Task: estimate the PET-MAD-S 1.6 (machine-learned potential) result for the (001) Zr₂PtGe₂ surface (space group C2/m, monoclinic) (17.4 Å thin film).
Answer: surface energy 1.73 J/m²

Task: estimate the DFT-PBEsol result for the (110) CaMgY₂ surface (space group P4/mmm, tetragonal) (7.9 Å thin film).
Answer: calculated band gap 0.00 eV

Q: What does DFT (LDA) give for the neutral point defect V_Sb in RbAlSbH (space group R3m, rhombohedral) (32-atom cell, μ_i = μ_i(pure element)) (remark: doubtful: it includes the strain energy of another functional's geometry)?
A: The defect formation energy is 3.25 eV.

Task: estimate the r2SCAN+SOC result for the (100) TiTaSb surface (space group I4/mmm, tetragonal) (6.0 Å thin film).
Answer: density of states within about 0.2 eV of the Fermi level 0.999 states/eV per atom

Q: What does DFT (r2SCAN) give for the point defect Br_Te in La₃Te₂S (space group P3̄m1, trigonal) (1 in every 8 substituted)?
A: The density of states within about 0.4 eV of the Fermi level is 0.647 states/eV per atom.

Q: What does MACE-MPA-0 (machine-learned potential) give for the point defect Lu_In in hexagonal InGaO₃ (space group P6₃/mmc, hexagonal) (1 in every 6 substituted)?
A: The substitution energy is -5.23 eV.

Task: estimate the hybrid DFT (HSE06) result for Sc₈CS₄ (space group R3̄m, rhombohedral).
Answer: elastic constant C33 169.9 GPa, elastic constant C44 57.42 GPa and Poisson's ratio (Hill average) 0.245

Q: What does DFT (r2SCAN) give for Sr substituting for La (10-fold site) in La3Pt2 (space group R-3) (1 in 18)?
A: The lattice constant a is 9.179 Å, the lattice constant c is 17.32 Å, the mean distance from the doped site to its 10 nearest neighbours is 3.381 Å and the change in volume per atom is 0.445 %.

Q: What does PET-OMAD-S (machine-learned potential) give for Mg₁₂S₁₀TeSe (space group C2, monoclinic)?
A: The volume is 23.6 Å³ per atom.

Q: What does DFT (r2SCAN) give for the (101̄0) URuGa surface (space group P6̄2m, hexagonal) (11.6 Å thin film) (remark: doubtful)?
A: The work function is 3.19 eV.

Task: estimate the BEEF-vdW result for Ti6CuZn (space group P4/mmm).
Answer: density of states within about 0.4 eV of the Fermi level 1.401 states/eV per atom

Task: estimate the MACE-MPA-0 (machine-learned potential) result for K2TeBr4I2 (space group C2/m) (remark: without LO-TO splitting).
Answer: top optical phonon 173 cm⁻¹

Q: What does DFT-PBEsol give for MnGa₃ (space group P4₂/mnm, tetragonal)?
A: The transverse speed of sound in a polycrystal is 3.128 km/s and the elastic Debye temperature is 411.0 K.

Q: What does MACE-MPA-0 (machine-learned potential) give for the point defect Sb_Ag in wurtzite-stannite Ag₂HgSnSe₄ (1 in every 8 substituted)?
A: The substitution energy is 0.91 eV.

Q: What does DFT-PBEsol give for FeCo₆P₄ (space group P6̄m2, hexagonal) (remark: not the ground state)?
A: The density of states within about 0.4 eV of the Fermi level is 0.845 states/eV per atom, the spin polarisation near the Fermi level is -37.71 % and the largest spin moment on one atom is 2.639 μB.

Q: What does DFT (r2SCAN) give for Cu₂SbTe₃ (space group Cc, monoclinic)?
A: The shortest distance between two atoms is 2.535 Å.

Q: What does DFT-PBEsol give for the (112̄0) AuGaS₂ surface (space group R3̄m, rhombohedral) (5.4 Å thin film) (remark: doubtful: the cell's symmetry or starting geometry may have kept it from a lower structure)?
A: The calculated smallest direct gap is 1.309 eV.

Q: What does r2SCAN+D3(BJ) give for the point defect N_S (next to 1 Mo and 2 Nb) in NbMo₂ReS₈ (space group Pmm2, orthorhombic) (1 in every 16 substituted)?
A: The lattice constant a is 3.217 Å, the lattice constant b is 11.99 Å, the lattice constant c is 5.533 Å, the mean distance from the doped site to its 3 nearest neighbours is 1.991 Å and the change in volume per atom is -0.676 %.

Q: What does r2SCAN+D3(BJ)-ATM give for TiMoSe₄ (space group Cm, monoclinic)?
A: The energy of formation is -0.89 eV per atom.

Task: estimate the DFT (r2SCAN) result for TaIrSi (space group Pnma, orthorhombic).
Answer: density of states within about 0.4 eV of the Fermi level 0.266 states/eV per atom

Task: estimate the hybrid DFT (HSE06) result for the neutral point defect V_Sn in Ca₂Pd₄InSn (space group P3̄m1, trigonal) (32 atoms per supercell).
Answer: density of states within about 0.4 eV of the Fermi level 0.371 states/eV per atom

Q: What does DFT (r2SCAN) give for Fe (space group Fm-3m) (remark: doubtful)?
A: The net spin moment of the cell is 70.57 μB.

Q: What does DFT (r2SCAN) give for the point defect Mg_In (site 1 of 3) in IrIn₆ (space group P4/mmm, tetragonal) (1 in every 24 substituted)?
A: The lattice constant a is 4.603 Å, the lattice constant c is 7.849 Å, the mean distance from the doped site to its 12 nearest neighbours is 3.254 Å and the change in volume per atom is -1.409 %.

Q: What does PET-OMat-S (machine-learned potential) give for the point defect Zn_Pd in Hf₂PdSb₃ (space group P4̄m2, tetragonal) (1 in every 4 substituted)?
A: The substitution energy is 0.67 eV.

Q: What does r2SCAN+D4 give for the neutral point defect V_C in RbTlC₂O₆ (space group R3̄, rhombohedral) (30-atom cell, μ_i = μ_i(pure element))?
A: The defect formation energy is 6.21 eV.

Task: estimate the DD-r2SCANH result for the neutral point defect v_O (site 2 of 6) in Ta₂NbVO₁₀ (space group Amm2, orthorhombic) (28 atoms per supercell).
Answer: calculated widest gap near the Fermi level 3.882 eV, calculated gap between filled and empty levels 3.882 eV, net spin moment of the cell 2 μB and largest spin moment on one atom 0.809 μB

Q: What does DFT (r2SCAN) give for IrPt₂Al₄ (space group C2/m, monoclinic)?
A: The lattice constant a is 7.316 Å, the lattice constant b is 4.224 Å, the lattice constant c is 7.283 Å, the density is 10.81 g/cm³, the mean distance to the nearest neighbour is 2.535 Å and the mean distance from Ir to its 14 nearest neighbours is 2.774 Å.

Q: What does DFT (LDA) give for IrPt2AgO6 (space group R3) (remark: doubtful: it includes the strain energy of another functional's geometry)?
A: The energy of formation is -0.65 eV per atom.

Task: estimate the r2SCAN+SOC result for the point defect Zr_Nb in 1T-niobium(IV) telluride (1 in every 9 substituted) (remark: doubtful: it includes the strain energy of another functional's geometry).
Answer: substitution energy -1.46 eV

Task: estimate the WC result for the (010) surface of Ga3AlSeTe5 (space group Cm) (8.3 Å film).
Answer: electron affinity 4.03 eV

Q: What does DFT-PBEsol give for the neutral point defect Zn_Cd (site 1 of 2) in MgCd₂Zn₄O₇ (space group Cm, monoclinic) (42 atoms per supercell)?
A: The mean outward shift of the defect site's first shell of neighbours is -0.108 Å and the largest shift of a host atom is 0.159 Å.

Q: What does DFT (r2SCAN) give for Sc₃AsS (space group P2₁/m, monoclinic)?
A: The mean distance from S to its 6 nearest neighbours is 2.565 Å.